First-principles data

KCuFeCl5 (space group C2/c) | r²SCAN+U+rVV10 shifted to the HSE06 gap | long-wavelength refractive index: 2.21 | high-frequency dielectric constant ε∞: 4.90 | refractive index at 589 nm: 1.64 | Δn (long-wavelength limit): 0.748 | birefringence value (Δn) at λ = 589 nm: 0.437 | photon energy hν at the 1 per micron onset of direct absorption: 0.94 eV
AgPbPuO5 (space group C2/c) | r²SCAN shifted to the HSE06 gap | long-wavelength refractive index: 2.43 | high-frequency dielectric constant ε∞: 5.92 | refractive index at 589 nm: 3.03 | Δn (long-wavelength limit): 0.170 | birefringence value (Δn) at λ = 589 nm: 0.683 | photon energy hν at the 1 per micron onset of direct absorption: 2.07 eV
PbSnCl4 (space group P21/c) | r²SCAN+rVV10 shifted to the HSE06 gap | long-wavelength refractive index: 2.16 | high-frequency dielectric constant ε∞: 4.66 | refractive index at 589 nm: 2.27 | Δn (long-wavelength limit): 0.008 | birefringence value (Δn) at λ = 589 nm: 0.010 | Abbe number: 14
K2BrClF8 (space group Immm) | r²SCAN shifted to the HSE06 gap | long-wavelength refractive index: 1.65 | high-frequency dielectric constant ε∞: 2.74 | refractive index at 589 nm: 1.68 | Δn (long-wavelength limit): 0.405 | birefringence value (Δn) at λ = 589 nm: 0.438 | Abbe number: 33
Ag6OF4 (space group Cc) | r²SCAN shifted to the HSE06 gap | long-wavelength refractive index: 2.48 | high-frequency dielectric constant ε∞: 6.13 | refractive index at 589 nm: 2.76 | Δn (long-wavelength limit): 0.333 | birefringence value (Δn) at λ = 589 nm: 0.506 | photon energy hν at the 1 per micron onset of direct absorption: 1.27 eV
Ca5NpN5 (space group C2/m) | r²SCAN shifted to the HSE06 gap | long-wavelength refractive index: 2.63 | high-frequency dielectric constant ε∞: 6.91 | refractive index at 589 nm: 2.67 | Δn (long-wavelength limit): 0.080 | birefringence value (Δn) at λ = 589 nm: 0.458 | photon energy hν at the 1 per micron onset of direct absorption: 1.82 eV
RbTlRuBr6 (space group P312) | r²SCAN+rVV10 shifted to the HSE06 gap | long-wavelength refractive index: 2.58 | high-frequency dielectric constant ε∞: 6.67 | Δn (long-wavelength limit): 0.836 | birefringence value (Δn) at λ = 589 nm: 1.793 | photon energy hν at the 1 per micron onset of direct absorption: 1.38 eV | computed energy difference ΔE (absorption onset minus band gap): 0.16 eV
Ba5Bi3F (space group I4/mcm) | r²SCAN shifted to the HSE06 gap + SOC | long-wavelength refractive index: 3.39 | high-frequency dielectric constant ε∞: 11.5 | refractive index at 589 nm: 3.37 | Δn (long-wavelength limit): 0.194 | birefringence value (Δn) at λ = 589 nm: 0.154 | photon energy hν at the 1 per micron onset of direct absorption: 0.69 eV
Cs2BaI4 (space group C2/m) | r²SCAN+rVV10 shifted to the HSE06 gap | long-wavelength refractive index: 1.81 | high-frequency dielectric constant ε∞: 3.28 | refractive index at 589 nm: 1.86 | Δn (long-wavelength limit): 0.024 | birefringence value (Δn) at λ = 589 nm: 0.026 | Abbe number: 26
Cs2RbAsO4 (space group Imm2) | r²SCAN shifted to the HSE06 gap | long-wavelength refractive index: 1.64 | high-frequency dielectric constant ε∞: 2.69 | refractive index at 589 nm: 1.66 | Δn (long-wavelength limit): 0.014 | birefringence value (Δn) at λ = 589 nm: 0.016 | Abbe number: 48
KYb(SO4)2 (space group P-1) | r²SCAN shifted to the HSE06 gap | long-wavelength refractive index: 1.61 | high-frequency dielectric constant ε∞: 2.60 | refractive index at 589 nm: 1.63 | Δn (long-wavelength limit): 0.041 | birefringence value (Δn) at λ = 589 nm: 0.048 | Abbe number: 47
Zr3Sn2Se8 (space group C2/m) | r²SCAN+rVV10 shifted to the HSE06 gap | long-wavelength refractive index: 3.52 | high-frequency dielectric constant ε∞: 12.4 | refractive index at 589 nm: 3.95 | Δn (long-wavelength limit): 0.435 | birefringence value (Δn) at λ = 589 nm: 0.255 | photon energy hν at the 1 per micron onset of direct absorption: 1.25 eV
C12H24Ca2CoN6O24 (space group P-1) | r²SCAN+U+rVV10 shifted to the HSE06 gap | long-wavelength refractive index: 1.66 | high-frequency dielectric constant ε∞: 2.75 | refractive index at 589 nm: 1.69 | Δn (long-wavelength limit): 0.242 | birefringence value (Δn) at λ = 589 nm: 0.266 | Abbe number: 29
CaTiO3 (space group Imma) | r²SCAN shifted to the HSE06 gap | long-wavelength refractive index: 2.23 | high-frequency dielectric constant ε∞: 4.96 | refractive index at 589 nm: 2.31 | Δn (long-wavelength limit): 0.016 | birefringence value (Δn) at λ = 589 nm: 0.018 | Abbe number: 19 [expt.: CaTiO3 (Pnma): electronic permittivity 6 (300 K); CaTiO3 (orthorhombic, Pnma): refractive index 2.33 (at 589 nm); CaTiO3 (perovskite, Pnma): size of the birefringence 0.017 (at 589 nm)]
Mg7Si8O22(O2) (space group C2/m) | r²SCAN shifted to the HSE06 gap | long-wavelength refractive index: 1.56 | high-frequency dielectric constant ε∞: 2.42 | refractive index at 589 nm: 1.57 | Δn (long-wavelength limit): 0.022 | birefringence value (Δn) at λ = 589 nm: 0.023 | Abbe number: 86
CaTiIrO6 (space group P-31c) | r²SCAN shifted to the HSE06 gap | long-wavelength refractive index: 2.46 | high-frequency dielectric constant ε∞: 6.07 | refractive index at 589 nm: 3.07 | Δn (long-wavelength limit): 0.356 | birefringence value (Δn) at λ = 589 nm: 0.852 | photon energy hν at the 1 per micron onset of direct absorption: 2.11 eV
Hf2ON2 (space group P1) | r²SCAN shifted to the HSE06 gap | long-wavelength refractive index: 2.48 | high-frequency dielectric constant ε∞: 6.16 | refractive index at 589 nm: 2.58 | Δn (long-wavelength limit): 0.021 | birefringence value (Δn) at λ = 589 nm: 0.024 | Abbe number: 20
CsPuO2(CO3) (space group P63/mmc) | r²SCAN shifted to the HSE06 gap | long-wavelength refractive index: 1.68 | high-frequency dielectric constant ε∞: 2.82 | refractive index at 589 nm: 1.70 | Δn (long-wavelength limit): 0.149 | birefringence value (Δn) at λ = 589 nm: 0.155 | Abbe number: 65
ordered K2CuSb0.5As0.5 (space group Amm2) | r²SCAN+rVV10 shifted to the HSE06 gap | long-wavelength refractive index: 2.51 | high-frequency dielectric constant ε∞: 6.28 | refractive index at 589 nm: 2.99 | Δn (long-wavelength limit): 0.370 | birefringence value (Δn) at λ = 589 nm: 0.640 | photon energy hν at the 1 per micron onset of direct absorption: 2.24 eV
Cd2UO5 (space group C2/c) | r²SCAN shifted to the HSE06 gap | long-wavelength refractive index: 2.03 | high-frequency dielectric constant ε∞: 4.13 | refractive index at 589 nm: 2.08 | Δn (long-wavelength limit): 0.126 | birefringence value (Δn) at λ = 589 nm: 0.132 | Abbe number: 28
Mg6CoMnO8 (space group P4/mmm) | r²SCAN+U shifted to the HSE06 gap | long-wavelength refractive index: 1.80 | high-frequency dielectric constant ε∞: 3.24 | refractive index at 589 nm: 1.83 | Δn (long-wavelength limit): 0.018 | birefringence value (Δn) at λ = 589 nm: 0.024 | Abbe number: 44
ZnTa4Te4Se4 (space group F-43m) | r²SCAN+rVV10 shifted to the HSE06 gap | long-wavelength refractive index: 3.86 | high-frequency dielectric constant ε∞: 14.9 | refractive index at 589 nm: 2.74 | photon energy hν at the 1 per micron onset of direct absorption: 1.07 eV | computed energy difference ΔE (absorption onset minus band gap): 0.28 eV | photon energy hν at the 10 per micron onset of direct absorption: 1.22 eV
BaY3F11 (space group Pmma) | r²SCAN shifted to the HSE06 gap | long-wavelength refractive index: 1.40 | high-frequency dielectric constant ε∞: 1.95 | refractive index at 589 nm: 1.40 | Δn (long-wavelength limit): 0.009 | birefringence value (Δn) at λ = 589 nm: 0.010 | Abbe number: 87
MgCdZn2Te4 (space group I-42m) | r²SCAN shifted to the HSE06 gap + SOC | long-wavelength refractive index: 2.60 | high-frequency dielectric constant ε∞: 6.74 | refractive index at 589 nm: 2.91 | Δn (long-wavelength limit): 0.001 | birefringence value (Δn) at λ = 589 nm: 0.017 | photon energy hν at the 1 per micron onset of direct absorption: 2.13 eV